Calculated properties

compound  space group  system  functional  E_surf of the energetically most favourable (014) termination [J m-2]  work function Φ of the (014) surface (lowest-energy termination) [eV]
Ra5Sb4Te3  P-3m1  face: (0 1 4)  r2SCAN+rVV10  0.37  3.41